First-principles data

| Formula | Space group | Case | Method | Remark | Result |
|---|---|---|---|---|---|
| tetragonal SnF4(001) on cubic InP(100) | - | - | r2SCAN+rVV10 with HSE06 band edges | - | valence offset (film less substrate) -4.26 eV; conduction offset (film less substrate) -0.0986 eV |
| cubic CuI(110) grown on orthorhombic MgTe2O5(001) | - | - | r2SCAN+rVV10 | - | work of separation 0.186 J/m²; shortest distance across 3.37 Å; interface dipole -0.0488 eV |
| Er2RuIr | Fm-3m | - | DFT-r2SCAN | 4f moments left out | net moment 0.00 μB per atom |
| Tl2Ge2O7 | P2_1/c | (0 1 0) surface plane | DFT-r2SCAN | - | surface energy 0.82 J/m² |